Simulation summary

r²SCAN gives a (11-20)-oriented LiRuO3 surface (R3c) (film thickness 7.5 Å) an electronic density of states near the Fermi level (within about 0.2 eV) of 0.497 states/eV per atom. N12 predicts that neutral sodium on the lanthanum site (NaLa) in NaSr2LaS4 (P2/m) (supercell of 32 atoms) (remark: doubtful: the moment doesn't fit the electron count, so bands are partly filled on this k-mesh) has a total spin moment ms of the cell of 1.448 μ_B and a largest on-site spin moment of 0.170 μ_B. r²SCAN predicts that a neutral Zn-on-Ca antisite in Ca2AgZn4Ge3 (P-4m2) (30-atom cell) has a mean radial displacement of the defect's first coordination shell (positive outward) of -0.007 Å and a maximum atomic displacement in the host lattice of 0.151 Å. r²SCAN gives rhenium incorporated on the zinc sublattice (ReZn) in wurtzite zinc monosulfide (1 of 24 replaced) a total spin moment ms of the cell of 1 μ_B and a largest on-site spin moment of 0.463 μ_B. r²SCAN predicts that the (11-20) surface of PtAu3 (R-3m) (5.7 Å film) has a calculated band gap of 0.00 eV. PBEsol predicts that a (110)-oriented MnFe8 surface (I4/mmm) (film thickness 17.7 Å) has a mean nearest-neighbour (NN) spacing of 2.396 Å, a slab thickness d between the centres of the outermost atoms of 15.73 Å and a shortest interatomic distance of 2.352 Å. r²SCAN gives B4P3As (I-42m) (remark: doubtful) an average electron effective mass of 0.30 mₑ. HSE03 gives a neutral vacant oxygen site (VO) (site 2 of 3) in CaMoSiO5 (C2/c) (supercell of 32 atoms) a calculated occupied-unoccupied gap of 0.770 eV, a total spin moment ms of the cell of 8 μ_B and a largest on-site spin moment of 1.218 μ_B. BEEF-vdW predicts that Tl2O6BrCl (R3m) has a vt (polycrystal) of 1.094 km s⁻¹ and a θD from elastic constants of 132.6 K. PBEsol gives nickel incorporated on the germanium sublattice (NiGe) in A15 Mo3Ge (Ni doping level: 25%) an electronic density of states near the Fermi level (within about 0.4 eV) of 0.582 states/eV per atom. LDA gives the (001) surface of Pt4NiCu4 (I4/mmm) (5.5 Å film) an electronic density of states near the Fermi level (within about 0.2 eV) of 1.255 states/eV per atom, a spin polarisation near the Fermi level of -11.74 % and a largest on-site spin moment of 0.922 μ_B. vdW-DF predicts that RbNaPtAs2 (C2/c) has a calculated widest band gap in the vicinity of the Fermi level of 0.510 eV and a calculated occupied-unoccupied gap of 0.510 eV. rVV10 gives antimony incorporated on the tin sublattice (SbSn) in Hf3Sn2S2Se8 (P-3m1) (1 of 6 replaced) an energy of substitution of 0.75 eV. GAM predicts that magnesium incorporated on the scandium sublattice (MgSc) in ScZr3Ru4 (R-3m) (1 of 4 replaced) has an electronic density of states near the Fermi level (within about 0.4 eV) of 0.383 states/eV per atom. BEEF-vdW gives VCo3Se4 (P-43m) a bulk elastic modulus of 48 GPa. HSE06 gives a sheet of LiCrBr4 (P2/m) (2 layers) an ionisation energy of 7.31 eV. PBEsol gives a (10-10)-oriented GaAl2C surface (P6_3/mmc) (film thickness 5.3 Å) an E_surf of 1.39 J m-2. HSEsol predicts that a (10-10)-oriented Ca2LaGa6 surface (P6/mmm) (film thickness 6.4 Å) (remark: doubtful: it includes the strain energy of another functional's geometry) has an E_surf of 1.22 J m-2. PBEsol gives TaTi2Fe (Ama2) a mean atomic volume of 14.8 Å³/atom. AM05 gives Sc6CuTe2 (P-62m) an electronic density of states near the Fermi level (within about 0.4 eV) of 1.153 states/eV per atom. HSE03 predicts that a (100)-oriented LaAuGaAl2 surface (Imm2) (film thickness 4.3 Å) has a work function φ of 4.15 eV. LDA+U gives nickel incorporated on the scandium sublattice (NiSc) in thortveitite-type scandium pyrosilicate (1 of 6 replaced) a total spin moment ms of the cell of 3 μ_B and a largest on-site spin moment of 2.040 μ_B. HSE06 gives RuCo2CuAl4 (I4/mmm) (remark: doubtful: it includes the strain energy of another functional's geometry) a ΔEf of -0.52 eV atom⁻¹. LDA predicts that chlorine incorporated on the oxygen sublattice (ClO) (site 3 of 4) in Bi2GeO5 (Cm) (1 of 20 replaced) has a calculated widest band gap in the vicinity of the Fermi level of 1.746 eV and a calculated occupied-unoccupied gap of 0.000 eV. Measurements on Bi2GeO5 (orthorhombic, Cmc21) find an optical gap of 3.35 eV (powder, nanostructure, from absorption edge near 370 nm, nanosheet microflowers, UV-vis diffuse reflectance).